* NiSi (nickel monosilicide) [#62], (102) surface plane, outer planes as cut: Ni/Si/Ni/Si2 at depths of 0.0/0.5/0.6/0.9 Å, axes: 5.2 × 3.4 × 5.6 Å: rev-vdW-DF2 (remark: not checked against measurements) work function 4.81 eV; vs experiment: NiSi (Pnma): work function = 4.82 eV
* α-Al2O3 [R-3c], Ir on Al's site, net spin 0 μB at charge 0 and 1 μB at charge -1: DD-r²SCAN mass-weighted displacement ΔQ between the charge states (0/-1) 1.88 amu^½ Å, largest displacement of an atom between the charge states (0/-1) 0.24 Å
* amorphous SiO₂ after drying, with 1.4 free OH/nm² and exposed, strained Si centers, surface O atom (bonded to Si, and to Mg of the adsorbate; 0.8 Å below the adsorbate-free surface's top heavy atom) beside reacted MgCp2 (split into C5H5Mg (on O) and C5H5 (on Si)), coverage 0.69 per nm²: r²SCAN ΔSCF on r²SCAN+rVV10 geometries (remark: its lab check passed, but had no case like this; one small patch, and a learned potential made the glass; the surface is metastable, as it has a lower form; other products may be lower) core-level O 1s binding energy (from the vacuum level of the adsorbate-free surface, calibrated to one measured line) 536.22 eV, core-level O 1s binding-energy shift (relative to the substrate's own line) -1.95 eV, initial-state part of the O 1s shift (relative to the substrate's own line) -1.67 eV, final-state (screening) part of the O 1s shift (relative to the substrate's own line) -0.28 eV
* Al(CH3CH(CH2)CH3)I adsorbed on Al-terminated θ-CuAl2(001): rev-vdW-DF2 net Bader charge on the adsorbate 0.07 e, work function change on adsorption (one adsorbate per 1.46 nm²) 0.10 eV, highest harmonic wavenumber of the adsorbate 3001 cm-1